Computed values

DFT (r2SCAN) predicts that Ni$_{2}$AuSi$_{4}$ (space group R$\bar{3}$m) has a modulus of the gold nuclear quadrupole coupling e²Qq/h of 384 MHz and a highest nuclear quadrupole resonance frequency of gold of 192 MHz.

DFT (r2SCAN) predicts that Na₂LiHgF₆ (space group P1) has a modulus of the mercury nuclear quadrupole coupling e²Qq/h of 148 MHz and a highest nuclear quadrupole resonance frequency of mercury of 74.4 MHz.

DFT (r2SCAN) gives ReIr (space group P-6m2) a modulus of the iridium nuclear quadrupole coupling e²Qq/h of 274 MHz and a highest nuclear quadrupole resonance frequency of iridium of 137 MHz.

DFT (r2SCAN) predicts that ThAu$_{2}$Si$_{2}$ (space group I4/mmm) has a modulus of the gold nuclear quadrupole coupling e²Qq/h of 192 MHz, a highest nuclear quadrupole resonance frequency of gold of 96.0 MHz and an electric field gradient (EFG) V$_{zz}$ at silicon nuclei of 1.55 ×10²¹ V/m².

DFT (r2SCAN) gives Li$_{4}$TiOsO$_{6}$ (space group C2) a modulus of the osmium nuclear quadrupole coupling e²Qq/h of 68.3 MHz and a highest nuclear quadrupole resonance frequency of osmium of 38.0 MHz.

DFT (r2SCAN) gives SrIrIn (space group C2/m) a modulus of the iridium nuclear quadrupole coupling e²Qq/h of 102 MHz and a highest nuclear quadrupole resonance frequency of iridium of 51.8 MHz.

DFT (r2SCAN) gives NaOsO$_{3}$ (space group Pnma) a modulus of the osmium nuclear quadrupole coupling e²Qq/h of 25.1 MHz and a highest nuclear quadrupole resonance frequency of osmium of 13.8 MHz.

DFT (r2SCAN) gives CoAuSe$_{4}$ (space group P2/m) a modulus of the gold nuclear quadrupole coupling e²Qq/h of 319 MHz and a highest nuclear quadrupole resonance frequency of gold of 162 MHz.

DFT (r2SCAN) gives CrMnFeGe (space group I$\bar{4}$m2) a modulus of the germanium nuclear quadrupole coupling e²Qq/h of 20.9 MHz and a highest nuclear quadrupole resonance frequency of germanium of 3.49 MHz.

DFT (r2SCAN) predicts that La$_{2}$Ir$_{2}$Au (space group Immm) has a modulus of the iridium nuclear quadrupole coupling e²Qq/h of 628 MHz, a highest nuclear quadrupole resonance frequency of iridium of 328 MHz, an electric field gradient (EFG) V$_{zz}$ at gold nuclei of 39.6 ×10²¹ V/m², an EFG asymmetry (Au) of 0.53, a modulus of the gold nuclear quadrupole coupling e²Qq/h of 524 MHz and a highest nuclear quadrupole resonance frequency of gold of 274 MHz.

DFT (r2SCAN) gives Y$_{2}$CoIrSi$_{4}$ (space group Amm2) a modulus of the iridium nuclear quadrupole coupling e²Qq/h of 164 MHz and a highest nuclear quadrupole resonance frequency of iridium of 82.0 MHz.

r²SCAN+rVV10 predicts that MgHgSe$_{2}$ (space group P3m1) has a modulus of the mercury nuclear quadrupole coupling e²Qq/h of 225 MHz and a highest nuclear quadrupole resonance frequency of mercury of 113 MHz.